Calculated properties

Be incorporated on the Si sublattice in 3C-silicon carbide (3C polytype, charge -1, spin 1/2, about C3v symmetry, nucleus: Be with 3 C at 1.82 to 1.83 Å, part of the defect, 2.3 Å from the atom with the most spin) was studied in DD-PBE0 on HSE06 geometries, where its ⁹Be isotropic hyperfine interaction constant a equals 1.65 MHz, its dipolar hyperfine coupling constant T of ⁹Be (A∥ = a_iso + 2T) equals -1.34 MHz, its ⁹Be quadrupole coupling constant equals 1.70 MHz and its net spin within the atom's Voronoi cell equals 0.052 electrons. Within optB86b-vdW on r²SCAN geometries, In migration by the vacancy mechanism in CoSi2 (space group Fm-3m) (on Si's site, paired with a vacancy of Si) (remark: not checked against measurements; activation energies built on it missed their lab check) is found to have an activation energy for migration within the (1-11) plane of 1.49 eV, an upper bound on the 3D migration barrier of 1.50 eV and a highest saddle-point energy for solute jumps, relative to the most stable solute–vacancy pair of 1.49 eV. Y silicate Y-O scission by HF2⁻ (Y(OH)2(H2O)-OSi(OH)3 cluster, aqueous phase) (3 further explicit waters, etchant at 1 mol/L, a path on which the metal first binds the new group) was studied in ωB97M-V/C-PCM//B3LYP-D4 (remark: this method missed its lab check; the change with temperature is unreliable; the metal has fewer neighbors than in many solids, so may react far more easily than its film; the metal may hold too few waters; ωB97M-V's barriers on metals are below measured ones; forms with a further bridge, which can be much lower, were left out), where its common logarithm of the transition-state theory (TST) rate per bond per second in 1 molar etchant at 80 °C equals 7.8. Within r²SCAN on r²SCAN+rVV10 geometries, the reaction Zn-O + NH3 → Zn-NH2 + H-O of one molecule with one Zn-O bond in non-crystalline ZnSnO3 (at one 1.92 Å bond picked for a low transition state, with the attacked Zn bonded to 4 O, and the leaving O to 2 Zn and 1 Sn at angles of 123° and 125° to the bond) (remark: not checked against measurements; a learned potential made the glass; other bonds change too; the search is unsure in glasses with a metal) is found to have an encounter complex energy relative to the infinitely separated molecule and glass of 0.49 eV. Al(CH3)2Cl adsorbed on Al-terminated RuAl(100) precovered with 5.6 Cl per nm² (1.07 nm² cell) was studied in RPBE//rev-vdW-DF2 (remark: the same calculation in rev-vdW-DF2 missed its lab check on clean surfaces; the search may have missed a lower arrangement of the layer), where its surface binding energy of the adsorbate, Eb (negative if bound) equals -0.08 eV and its ΔΔE_ads vs. clean surface (positive = weaker binding) equals 0.81 eV. the gas-phase insertion WH2Cp2 + SiF2 → WH(SiHF2)Cp2 was studied in r²SCAN-D4//ωB97X-D3(BJ) (remark: the same calculation in ωB97M-V missed its lab check on transition metals' reaction enthalpies), where its ΔrH(298 K) equals -202.5 kJ/mol. Within ωB97M-V/C-PCM//B3LYP-D4, the cleavage of the Si–O bond by aqueous F⁻ in the SiF3-OSiH3 cluster model of SiO2 (4 further explicit waters, etchant at 1 mol/L, associative path) (remark: this method missed its lab check; in ωB97M-V/SMD it lies below a neighboring minimum, so is no barrier from that side) is found to have a Gibbs free energy of TS3 (2 H transfers) relative to the separated reactants at 25 °C of 0.8 kJ/mol and a fourth transition-state free energy with respect to infinitely separated reactants (hydrogen transfer, 25 °C) of -7.5 kJ/mol. Within PBEsol ΔSCF on r²SCAN geometries, a defect pair of Al incorporated on the Mg sublattice and B incorporated on the Mg sublattice in magnesium oxide (MgO) (charge +2, atom: Al with 6 O at 1.92 to 2.05 Å, part of the defect) (remark: such values missed their lab check, which had only other elements) is found to have an Al 2p core-level shift with respect to Al_Mg in the +1 charge state of 0.07 eV. the gas-phase dissociative ionization e⁻ + AlCl2(hmds) → AlCl(hmds)⁺ (rearranged) + Cl + 2 e⁻ (hmds: bis(trimethylsilyl)amido) was studied in r²SCAN-D4//ωB97X-D3(BJ) (remark: not checked against measurements), where its thermodynamic threshold (T = 0 K) equals 11.01 eV. Within LAK on r²SCAN geometries, a Zn atom (bonded to 4 O; 3.33 Å from the defect) at an O vacancy with one H 4.2 Å away (charge -1; as H on metal; the missing O was bonded to 2 In, 1 Ga and 1 Zn; the metals nearest to the vacant site are In at 1.6 Å, In at 2.0 Å, Zn at 2.2 Å, Ga at 3.3 Å and Ga at 3.4 Å) in amorphous InGaZnO4 (remark: such values missed their lab check; a learned potential made the glass; metals trap two of the electrons, and in HSE06 such forms are almost never as stable as charge +1) is found to have a ⁶⁷Zn NQCC (C_Q) of 19.1 MHz. Within HSE06, a Hf atom (bonded to 6 O at 2.01 to 2.23 Å; 2.2 Å from the defect's centre; 4.0 Å into the monoclinic HfO2 from the interface) at an O vacancy (charge 0; 2.5 Å into the monoclinic HfO2 from the interface) in a stack of interface model of monoclinic HfO2(001) on a-SiO2 (remark: one small model of the interface) is found to have a q_Hf (IAO, ground state) of 1.34 e. Within PBEsol ΔSCF on r²SCAN+rVV10 geometries, a surface In atom (bonded to 3 As, and to N of the adsorbate; 0.2 Å below the adsorbate-free surface's top heavy atom) beside the adsorbed product of the step SiMe3(NMe2) → SiMe3* + NMe2* on bare InAs (110) substrate (coverage 0.64 per nm²) (remark: its lab check passed, but had no case like this; its calibration, in a metal, may not carry over; the product may have lower forms) is found to have a binding energy Eb of the indium 3d5/2 level with respect to the vacuum level of the surface without adsorbates (calibrated to one measured line) of 448.59 eV. A (11-20) slab of silica (SiO2) (space group P3121, no. 152) (α-quartz structure, 17.2 Å slab, relaxed in the 1×1 cell, a corrugated cut whose sides interlock by 1.41 Å, with O outermost on both sides, on one of the slab's two faces, for the O atom 1.64 Å below the outermost atom) was studied in r2SCAN (remark: may depend on the slab's thickness; the slab may have begun to change phase, so it may depend on the thickness; the clean faces are a reconstruction, which may need heat to form), where its z − z_bulk (z along the outward surface normal) equals 0.05 Å, its displacement parallel to the surface from the ideal bulk site equals 0.14 Å, its q_Bader equals -1.61 e and its shortest O-Si interatomic distance equals 1.62 Å. Within optB88-vdW//rev-vdW-DF2, *CHCHCCHCH + *O → *CHCHCCHC + *OH on Rh(100) (remark: not checked against measurements) is found to have a reaction energy for separately adsorbed reactants and products of 0.40 eV. Within r²SCAN+rVV10, one triplet O2 molecule in amorphous HfO2 (at one cell's bottleneck, in a ring of 4 Hf and 4 O atoms, centred 1.77 Å from the nearest atom of the undisturbed glass, closest contact O to O 2.09 Å, at the transition state) (remark: a learned potential made the glass; the search can miss sites where the gas takes an electron or reacts; for the intact gas, which may also react with the glass; the gas is partly an ion, which semilocal DFT favours; some of the gas's spin passes to the glass; a lower path may be missing) is found to have a harmonic wavenumber ν̃ of the highest-frequency guest mode in a rigid glass matrix of 930 cm^-1, a 2nd highest harmonic normal-mode frequency of the gas species with the glass network fixed of 430 cm^-1, a harmonic wavenumber ν̃ of the 3rd highest guest mode in a rigid glass matrix of 390 cm^-1, a harmonic wavenumber ν̃ of the 4th highest guest mode in a rigid glass matrix of 330 cm^-1 and a harmonic wavenumber ν̃ of the 5th highest guest mode in a rigid glass matrix of 300 cm^-1. An O atom (bonded to 1 In and 3 Zn; 3.31 Å from the defect) at an O vacancy with one H 2.9 Å away (charge -1; as H on metal; the missing O was bonded to 1 In and 3 Zn; the metals nearest to the vacant site are Zn at 1.5 Å, Zn at 1.6 Å, Zn at 1.9 Å, In at 2.7 Å and In at 2.9 Å) in In-Zn-O in the amorphous phase (In:Zn at. ratio 1:2) was studied in HSE06 on r²SCAN geometries (remark: such values missed their lab check; a learned potential made the glass; metals trap two of the electrons, and in HSE06 such forms are almost never as stable as charge +1), where its ¹⁷O C_Q equals -1.88 MHz. Within ωB97X-D3(BJ), the transition state of the gas-phase ligand exchange MoH2(EtCp)2 + SiH3N(CH3)2 → MoH(N(CH3)2)(EtCp)2 + SiH4 (singlet path) is found to have a breaking molybdenum–hydrogen bond distance of 2.22 Å, an order of the breaking molybdenum-hydrogen bond from Mayer analysis of 0.28, a breaking silicon–nitrogen bond distance of 1.90 Å, an order of the breaking silicon-nitrogen bond from Mayer analysis of 0.67, a bond-forming Mo···N distance of 2.24 Å and a forming-bond Mo-N Mayer BO of 0.41. Within harmonic transition-state theory on rev-vdW-DF2, the reaction Ti(HCl)CpNCl* → TiCpNCl* + HCl* on N/Ti-terminated TiN(100) (remark: this method missed its lab check on barriers; no saddle was found on the path; a reactant or product has no intact minimum) is found to have a log10 of the forward rate constant in s⁻¹ at 200 °C of 11.3, a log10 of the forward rate constant in s⁻¹ at 300 °C of 11.8 and a log10 of the forward rate constant in s⁻¹ at 400 °C of 12.2. Within r2SCAN, palladium impurity atoms dissolved in molybdenum disilicide (MoSi2) (space group I4/mmm, no. 139) (rich limits set by the pure elements or spontaneous vacancies, ignoring other compounds) (remark: not checked against measurements; may not be converged with the cell's size; this route is in doubt) is found to have a Q_int (equilibrium, Mo-rich, from the most stable site) of 5.53 eV and a Q_int (equilibrium, Si-rich, from the most stable site) of 6.17 eV. The reaction 1/2 F2(g) → F(surface) on initially bare cubic TaN(100), after adsorbing 20.8 F per nm² (0.77 nm² cell) was studied in rev-vdW-DF2//r²SCAN+rVV10 (remark: not checked against measurements; a rebuilt layer, which a real surface needn't reach; r2SCAN+rVV10's magnetism here may be an artefact; the slab may be too thin; the starting surface has a lower form), where its coverage-averaged reaction energy, 0 → this coverage equals -4.31 eV and its average ΔE of reaction over the coverage range from 15.6 per nm² to the present coverage equals -4.24 eV. Hf(NMe2)4 on bare TaC(100) (coverage 0.78 per nm², intact) was studied in r²SCAN+rVV10, where its E_def,surf equals 0.75 eV, its adsorbate distortion energy equals 2.41 eV, its adsorbate-surface interaction energy relative to the deformed fragments equals -6.81 eV and its adsorption energy contribution from nonlocal vdW correlation equals -1.33 eV. Within r2SCAN, a Zn atom (bonded to 4 O; 3.65 Å from the defect) at an O vacancy holding one H (charge +1; as H on metal; the missing O was bonded to 2 Ga and 1 Zn; nearest metals Ga at 1.9 Å, Ga at 1.9 Å, Zn at 2.3 Å, Zn at 3.6 Å and Zn at 3.7 Å) in amorphous In-Ga-Zn-O (In:Ga:Zn = 1:4:1) (remark: such values missed their lab check; a learned potential made the glass) is found to have a ⁶⁷Zn NQCC (C_Q) of 41.1 MHz and a η (EFG) of 0.53. Within HSE06, an As dangling bond (backed by two Ga and one As) with added F near the interface of Al2O3 on As-terminated GaAs(001) (1.2 Å into the GaAs from interface 2, the lower As-terminated (001) face of GaAs against Al2O3) (remark: one site in one model; the site was built around H, so may be tight; a lower structure may be missing; the passivant doesn't stay bonded at the defect; the defect moves or rebonds away from this site; its depth differs with its charge; not checked against measurements) is found to have an energy change upon passivation, with atoms supplied by or released as F2 molecules and the Fermi energy at the center of the GaAs bandgap (negative when exothermic) of -3.44 eV and a reaction energy of passivation by HF with 1/2 H2 released (negative if exothermic), EF at mid-gap of GaAs of -0.53 eV. Within HSE06, the Ni adatom on the S side of free-standing monolayer Janus 2H-WSSe is found to have a q at EF = E_VBM + Eg/2 of 0.00 e, a most positive stable charge state of 1 e and a stable charge state, min. of 0.00 e.